| Crystal | Space group | System | Theory | Result |
|---|---|---|---|---|
| CuFeAlO4 | P4122 | - | HSE06 | calculated smallest valence-to-conduction band separation at the same k-point 2.36 eV |
| Mg3In2Sn3 | C2 | Sn-119 Mossbauer data | r2SCAN | average Mössbauer isomer shift (IS) referenced to CaSnO3 or SnO2 2.54 mm/s |
| Mg7Zr | P-6m2 | - | r2SCAN | N_4d(EF) of Zr in states/(eV·Zr atom) 2.00 |
| KScCl4 | Pbcn | - | r2SCAN+rVV10 | potassium electric field gradient (Vzz) 0.89 ×10²¹ V/m²; quadrupole asymmetry parameter for potassium 0.75; K quadrupolar coupling constant CQ (absolute value) 1.30 MHz; highest NQR transition frequency for K 0.706 MHz; scandium electric field gradient (Vzz) 1.34 ×10²¹ V/m²; quadrupole asymmetry parameter for scandium 0.17 |
| Sc5PSe4 | I4/m | - | r2SCAN | incompressibility 84 GPa |
| Ca4RuIr2 | C2/m | - | r2SCAN | density of states at the Fermi level 0.26 per eV per atom |
| V3Fe5 | Cmmm | - | r2SCAN | mean imaginary part of the interband dielectric function from 800 to 2500 nm 38 |
| Li3Pt2Ge2 | R-3m | - | r2SCAN | calculated VBM–CBM gap 0.00 eV |